{"formula": "the reaction IrF* → Ir* + F* on Si-terminated IrSi(011) (axes b < a < c) precovered with 5.1 F per nm²", "case": "1.57 nm² cell", "xc": "optB88-vdW//rev-vdW-DF2", "remark": "the same calculation in rev-vdW-DF2 missed its lab check on clean surfaces' barriers; the surface itself rearranges; the clean surface's value is doubtful", "energy of the transition state less that on the clean surface, both relative to the gas [eV]": 0.28}
{"formula": "indium zinc oxide (amorphous, 1 In per 1 Zn)", "case": "O atom (bonded to 2 In and 1 Zn; to 3 In and 1 Zn without the defect; 3.64 Å from the defect) at interstitial H (charge -1; as H on metal; nearest metals Zn at 1.6 Å, In at 2.0 Å, Zn at 2.4 Å, Zn at 2.7 Å and Zn at 3.1 Å)", "xc": "r²SCAN", "remark": "such values missed their lab check; a learned potential made the glass; usually not the lowest form at this charge; includes a lasting rearrangement of the glass", "quadrupole coupling C_Q of ¹⁷O [MHz]": -2.71, "field-gradient asymmetry η": 0.55}